First-principles data

In4SeS3 [P-6m2]; PBE+D3(BJ); volume per atom: 27 Å^3/atom
Mg$_2$PBr [#160]; r2SCAN+D3(BJ); volume per atom: 27 Å^3/atom
NaMoS3 [#221], at 6 GPa; DFT (PBE); volume per atom: 20 Å^3/atom
HfPt$_5$ [#216]; SevenNet-0 (machine-learned potential); volume per atom: 17 Å^3/atom
MoSSe [#186], uniaxial strain ε = -0.8% along [1-100]; PBE+D3(BJ); volume per atom: 18 Å^3/atom
CoNiSi$_2$ [#31]; GFN1-xTB (tight binding); volume per atom: 13 Å^3/atom
HfSi$_3$O$_8$ [#12]; SevenNet-0 (machine-learned potential); volume per atom: 9 Å^3/atom
Li$_4$HfCO$_6$ [#5], under 16 GPa; PET-MAD-S 1.6 (machine-learned potential); volume per atom: 9 Å^3/atom